Calculated properties

We ran HSE06 ΔSCF on r2SCAN geometries on Al on Ga's site next to Zn on Ga's site in wurtzite GaN (P63mc) (charge -1, atom: N with 1 Al at 1.85 Å, 2 Ga at 1.91 to 1.92 Å and 1 Zn at 2.03 Å, 1.9 Å from the defect) (remark: such values missed their lab check) and found that its N 1s core-electron binding energy shift (ΔCEBE) relative to the pristine lattice is -1.02 eV.
We ran HSE06 ΔSCF on r2SCAN geometries on the H(i)-Mg(B) associate in cubic boron nitride (charge 0, atom: N with 1 H at 0.99 Å, 3 B at 1.59 to 1.60 Å and 1 Mg at 1.84 Å, 1.0 Å from the defect) (remark: such values missed their lab check) and found that its N 1s core-electron binding energy shift (ΔCEBE) relative to the pristine lattice is 0.62 eV.
When an N atom (in C8H24N4O3Ta; bonded to 2 C and Ta; accepting an H bond from O; N-C 1.43 to 1.47 Å, N-Ta 2.17 Å; one of 3 alike) of the adsorbed product of the step O-Ta(NMe2)4* + O3 → O-Ta(NMe2)3(NMeCH2-OOOH)* (earlier: Ta(NMe2)5 binds at O-H and loses NMe2 as HNMe2) on α-cristobalite SiO2(101) with 4.9 single silanols per nm² (coverage 0.61 per nm²) is calculated with PBEsol ΔSCF on r2SCAN+rVV10 geometries (remark: not checked against measurements; the product may have lower forms), the core-level N 1s binding-energy shift relative to N bonded to 2 C and Ta in gaseous Ta(NMe2)5, a mean over 5 such atoms is 0.54 eV.
We ran HSE06 ΔSCF on r2SCAN+rVV10 geometries on an N atom (bonded to 2 C and Zr, and to Si of the surface) of intact adsorbed Zr(NMe2)4 on Si(100)-(2×1) with the dangling bond of every dimer atom saturated by one F (θ = 0.85 nm⁻²) (remark: not checked against measurements; at best metastable, as a reacted form is lower) and found that its binding-energy shift of the N 1s photoelectron peak relative to the N site bonded to 2 C and Zr in the gas-phase TDMAZ precursor is 2.23 eV.
When an N atom (bonded to 3 Si) of intact adsorbed trisilylamine on clean anatase TiO2(101) (θ = 0.86 nm⁻²) is calculated with HSE06 ΔSCF on r2SCAN+rVV10 geometries (remark: not checked against measurements; at best metastable, as a reacted form is lower), the N 1s binding energy shift relative to N bonded to 3 Si in gas-phase SiH3(NSi2H6) is -0.26 eV.
We ran PBEsol ΔSCF on r2SCAN geometries on the Zn(Al)-Hf(Al) associate in aluminium nitride (charge 0, atom: N with 2 Al at 1.86 Å, 1 Hf at 2.00 Å and 1 Zn at 2.06 Å, 2.0 Å from the defect) (remark: such values missed their lab check) and found that its N 1s core-electron binding energy shift (ΔCEBE) relative to the pristine lattice is -0.17 eV.
When an N atom (in C4H12HfN2; bonded to 2 C and Hf, and to Hf of the surface) of the adsorbed product of the step O-H* + O-Hf(NMe2)3* → (O)2Hf(NMe2)2* + HNMe2 (earlier: Hf(NMe2)4 binds at O-H and loses NMe2 as HNMe2) on hydroxylated monoclinic HfO2(001), with 7.6 bridging OH per nm² (coverage 0.95 per nm²) is calculated with PBEsol ΔSCF on r2SCAN+rVV10 geometries (remark: not checked against measurements; the product may have lower forms), the N 1s CLS vs. the N site with one Hf and 2 C as bonded neighbours in gas-phase TDMAHf is 0.02 eV.
We ran r2SCAN ΔSCF on HSE06 geometries on an N atom (bonded to 2 Si at 1.68 to 1.71 Å and 1 Ga at 1.91 Å; 2.7 Å from the defect's centre; 1.1 Å into the amorphous Si3N4 from the interface at the metal face (0001) of Al0.25Ga0.75N) at an N dangling bond (backed by two Si and one Al) (charge -1; 1.1 Å into the amorphous Si3N4 from the interface at the metal face (0001) of Al0.25Ga0.75N) in a stack of Al0.25Ga0.75N/Si3N4 heterostructure formed on the polar surfaces of Al0.25Ga0.75N (remark: atoms' shifts narrowly missed their lab check; one small model of the interface) and found that its ΔE_B(N 1s) relative to the same atom in the defect-free system is -0.77 eV.
When an N atom (bonded to 3 Si at 1.77 to 1.81 Å; 1.5 Å from the defect's centre; 1.9 Å into the Si from the interface) at a Si vacancy (charge 0; 2.5 Å into the Si from the interface) in a stack of Si3N4 film on the Si(001) substrate is calculated with r2SCAN ΔSCF on HSE06 geometries (remark: atoms' shifts narrowly missed their lab check; one small model of the interface; atoms move off their sites), the ΔE_B(N 1s) relative to the same atom in the defect-free system is -0.11 eV.